compound  space group  case  theory  remark  result
gaseous YOBr  -  name: bromooxoyttrium  ωB97X-D3(BJ)  -  Hirshfeld charge q(Y) 0.95 e; Hirshfeld charge q(O) -0.61 e; Hirshfeld charge q(Br) -0.34 e
AlH3F* ⟶ AlH2F* + H* at the Al-terminated (110) facet of γ-phase TiAl  -  -  harmonic transition-state theory on optB88-vdW//rev-vdW-DF2  the same calculation in rev-vdW-DF2 missed its lab check on barriers; a bond is so stretched that an adsorbate may be little more than its pieces  log10(k_f/s⁻¹) at 200 °C 10.5; log10(k_f/s⁻¹) at 300 °C 10.9; log10(k_f/s⁻¹) at 400 °C 11.3; log10 of the backward rate constant in site⁻¹ s⁻¹ at 300 °C and unit coverages 9.9
O_i in a-In-Ga-O (In:Ga = 2:1)  -  peroxide-type site, coordination in charge state 0: O_a (Ga 2.07 Å, In 2.31 Å, In 2.55 Å), O_b (In 2.14 Å, In 2.19 Å)  HSE06  a learned potential made the glass; not checked against measurements, and a related check on crystals missed; a single hole may be bound too weakly; one site in one model  E_c − ε(0/-) 0.11 eV; E_c − ε(-/2-) 1.25 eV; ε(0/-) − E_v 2.33 eV; ε(-/2-) − E_v 1.19 eV
bare monoclinic ZrO2(-111)  -  surface O atom (bonded to 2 Zr, and to Si of the adsorbate; 0.1 Å above the adsorbate-free surface's top heavy atom) beside reacted SiH2Cl2 (split into ClH2Si (on O and Zr) and Cl (on Zr)), coverage 0.75 per nm²  r²SCAN+rVV10  other products may be lower  min. O-Zr bond distance 2.16 Å; length of the longest oxygen–zirconium bond 2.27 Å; distance from surface O to the bonded Si atom of the adsorbate 1.62 Å
the reaction Ta(CH3)3Cl2(g) + 6 SiH3Cl(g) → TaSi2(s) + 3 SiH2Cl2(g) + SiCl2(g) + 9/2 H2(g) + 3 CH4(g)  -  -  rev-vdW-DF2  this method missed its lab check, putting depositions too far uphill  ΔE_elec of reaction -3.11 eV; Gibbs free energy of reaction at 200 °C and 1 bar partial pressure of each gas -5.20 eV; Gibbs free energy of reaction at 300 °C and 1 bar partial pressure of each gas -5.63 eV; Gibbs free energy of reaction at 400 °C and 1 bar partial pressure of each gas -6.07 eV
quartz (SiO2)  P3221, No. 154  Ga substitutional on Si, charge +1, spin 1, about C1 symmetry, nucleus: Si with 4 O at 1.58 to 1.69 Å, 1.69 Å from the atom with the most spin, the higher in isotropic coupling's size of 2 such  HSE06  HSE06, which gave the structure, may spread the hole too far; the isotropic part lacks core polarization  Si-29 contact hyperfine constant 16.8 MHz; axial spin-dipolar term b of the ²⁹Si A-tensor (A∥ = a_iso + 2b) -0.43 MHz
In-Ga-Zn oxide (amorphous, 4:2:3 metal atomic ratio)  -  O atom (bonded to 1 In, 1 Ga and 1 Zn; 3.03 Å from the defect) at an O vacancy holding one H (charge -1; as H on metal; the missing O was bonded to 3 In and 1 Zn; nearest metals In at 2.2 Å, In at 2.2 Å, Zn at 2.3 Å, In at 2.3 Å and Ga at 3.2 Å)  HSE06 on r²SCAN geometries  such values missed their lab check; a learned potential made the glass; it may ionize in a larger cell; metals trap two of the electrons, and in HSE06 such forms are almost never as stable as charge +1  C_Q (e²qQ/h) of ¹⁷O 5.08 MHz
monoclinic HfO2  P21/c  Si on Hf's site next to interstitial N, charge 0, spin 1/2, about C1 symmetry, nucleus: O with 1 Si at 1.85 Å and 3 Hf at 2.21 to 2.49 Å, 2.68 Å from the atom with the most spin  HSE06  this charge is never the stable one  ¹⁷O A-tensor eigenvalue of smallest magnitude -2.60 MHz; ¹⁷O principal hyperfine coupling constant (middle by magnitude) -2.82 MHz; principal component of A(¹⁷O) with the largest absolute value -9.75 MHz; core contribution to the ¹⁷O Fermi contact term 1.55 MHz
the reaction NH2N* → NH2* + N* on W(110)  -  -  harmonic transition-state theory on r²SCAN+rVV10//rev-vdW-DF2  the same calculation in rev-vdW-DF2 missed its lab check on barriers  log10(k_f/s⁻¹) at 200 °C 8.9; log10(k_f/s⁻¹) at 300 °C 9.7; log10(k_f/s⁻¹) at 400 °C 10.2; log10 of the backward rate constant in site⁻¹ s⁻¹ at 300 °C and unit coverages -9.7
polar orthorhombic (Pca21) ZrO2 with Gd on 6.25% of the cation sites, Sc on 6.25% of the cation sites and compensating vacancies on 3.12% of the O sites  -  stress-free, one quasi-random Zr28Gd2Sc2O62 cell, uniform polarization reversal with the polar and spacer layers swapping roles  r²SCAN+rVV10  not checked against measurements; a more distorted form of the stress-free polar phase is lower  polarization switching barrier 19.1 meV per formula unit; E_reversed − E_initial (dopants fixed in place) 14.8 meV per formula unit; ferroelectric polarization P_s along c, half of the total reversal 2P_s 41.4 μC cm⁻²
pristine Ru(0001)  -  reaction RuO4 → RuO3* + O* at a full inhibitor layer of butylamine (bound by BuNH2 → C4H10N* + ½ H2; 2.5 per nm²), 1.57 nm² supercell, gas pressure 10 Pa  transition-state theory on r²SCAN+rVV10  not checked against measurements; from a constrained structure, not a true saddle; the product can fall back, so it assumes a further step that takes 1 s; with estimated vibrations  log10(r_net / s⁻¹) per site at 150 °C, competing reactions neglected -0.9; log10(r_net / s⁻¹) per site at 250 °C, competing reactions neglected -0.6; log10(r_net / s⁻¹) per site at 350 °C, competing reactions neglected -0.5
C2H4 on the 2×1 reconstructed Si(100) surface terminated by one Cl per dimer atom  -  undissociated, 0.85 molecules/nm²  rev-vdW-DF2//r²SCAN+rVV10  not checked against measurements; at best metastable, as a reacted form is lower in r2SCAN+rVV10  adsorption energy, defined as E(adsorbate/surface) − E(surface) − E(free adsorbate) -0.14 eV
alpha-GaN  -  Na substitutional on Ga, N↑ − N↓ equivalent to 3 μB at q = +1 and 2 μB at q = 0  DD-r²SCAN + one-dimensional multiphonon theory with HSE06 coupling  the spin is unsure; the carrier changes its orbital on the way; such values missed their lab check badly, and real capture can be far faster  σ_p (direct multiphonon, 300 K, q = 0) 2.9e-15 cm²
pristine Cu(111) compared to a-HfO2 with a surface OH density of 6.7 per nm²  -  initial uptake of MoO2Cl2 after the inhibitor acetylacetone (enol) (100 Pa; a full layer wherever it stays), precursor pressure of 10 Pa  transition-state theory on rev-vdW-DF2//r²SCAN+rVV10 (no better than guessing on published processes)  this method missed its lab check on sticking probabilities; first steps on ideal surfaces, not a film's selectivity; one patch of a glass that a learned potential made; the limits are for a further step that takes 1 s or no time; this approach missed its lab check on selectivity; uptake on Cu(111) is rough; uptake on HfO2 is rough  lower limit of the common logarithm of the Cu(111)-to-HfO2 uptake-rate ratio at 250 °C 3.7; orders of magnitude by which uptake on Cu(111) is faster than on HfO2 at 250 °C, upper limit 9.7
gas-phase dissociation 1,3-C4H6 → CH2CHCCH2 + H  -  parent molecule: 1,3-butadiene  PBE0-D3(BJ)//ωB97X-D3(BJ)  not checked against measurements  bond dissociation energy at 0 K 4.03 eV
rutile MgF2  -  O interstitial, under the most favourable growth conditions for the dopant, Δμ_O = -1.1 eV relative to the elemental phase  r²SCAN with HSE06 band edges  a lower state may be missing; the guest may have taken a host atom's site; not checked against measurements  defect formation energy of the -2 charge state for E_F at the valence band edge 15.24 eV